At the PBEsol+DMFT level, TiTe (P-6m2) shows a largest lasting moment of a d shell in the paramagnet of 0.128 μB, a largest instantaneous moment of a d shell of 1.707 μB and a mass enhancement of the quasiparticles of 1.269.
At the DFT-r2SCAN level, TaFe2Ni2Zn (Imm2) (1 + 1 superlattice) (remark: doubtful) shows a volume of 13 Å³ per atom.
At the rVV10 level, FeZr$_{3}$Hf$_{3}$Se$_{2}$ (#189) (1 + 1 superlattice) shows a volume of 20 Å³ per atom.
According to DFT (LDA), Li$_{2}$Se$_{2}$AsPS$_{2}$ (#6) (3 + 3 superlattice) has a refractive index at 193 nm of 2.214 and an extinction coefficient at 193 nm of 2.068.
At the WC level, NiRhSrSb$_{2}$ (#129) shows a density of states within about 0.4 eV of the Fermi level of 0.621 states/eV per atom.
According to PET-OMat-S (machine-learned potential), Hf2NiCu3Ga2 (P3m1) has an elastic constant C44 of 63.76 GPa, a highest zone-centre vibration of the computed cell of 229.5 cm⁻¹, a Poisson's ratio (Hill average) of 0.310, a longitudinal speed of sound in a polycrystal of 4.558 km/s, a transverse speed of sound in a polycrystal of 2.393 km/s and an elastic Debye temperature of 323.4 K.
According to MACE-MPA-0 (machine-learned potential), RuAlTi (#51) (2 + 2 superlattice) has a volume of 15 Å³ per atom.
At the DFT (LDA) level, CuIrAgNb (#47) (remark: doubtful: it includes the strain energy of another functional's geometry) shows a formation energy of 0.1 eV per atom.
At the mBJ level, In$_{2}$BiYO$_{6}$ (#187) (2 + 2 superlattice) shows a hole mass (harmonic mean over directions) of 2.132 m_e.
At the DFT-r2SCAN level, CdCrHf$_{2}$ (#123) shows a density of 11.50 g/cm³, a mean distance to the nearest neighbour of 2.834 Å, a lattice constant a of 3.268 Å, a lattice constant c of 7.049 Å and a mean distance from Cd to its 14 nearest neighbours of 3.194 Å.
According to DFT-r2SCAN, NbTi$_{3}$ (#59) has a formation energy of 0.1 eV per atom.
At the DFT-HSE06 level, GdRbSeS (#10) shows a net magnetic moment of 1.8 μB per atom.
At the DFT-r2SCAN level, Cu5Sn (R32) shows a formation energy of 0.0 eV per atom.
At the HSE12 level, HfTiTe3 (P21/m) shows a calculated band gap of 0.0 eV.
According to rSCAN, TiZrLa$_{2}$SiGe (#17) (1 + 1 superlattice) (remark: doubtful: it includes the strain energy of another functional's geometry) has a formation energy of -0.7 eV per atom.
At the SCAN level, InZr$_{6}$Hf (#187) shows a calculated band gap of 0.0 eV.